Calculated properties

free pair of neutral hydrogen and tantalum atoms, lowest-energy state found, classical scattering from the repulsive branch, as a function of c.m. collision energy; scalar-relativistic ωB97M-V (remark: not checked against measurements); momentum-transfer cross section at 100 eV: 1.18 Å²; momentum-transfer cross section at 300 eV: 0.575 Å²; momentum-transfer cross section at 1000 eV: 0.223 Å²; momentum-transfer cross section at 3000 eV: 0.0827 Å²